{"formula": "imidazole adsorbed on amorphous SiO2 with 2.1 OSiMe3 and 2.1 OH per nm²", "case": "0.69 intact molecules per nm²", "xc": "r²SCAN+rVV10", "remark": "not checked against measurements; distant slab atoms move, so it may depend on the cell's size; one small patch, and a learned potential made the glass; the surface is metastable, as it has a lower form", "adsorption energy (negative if bound) [eV]": -0.86}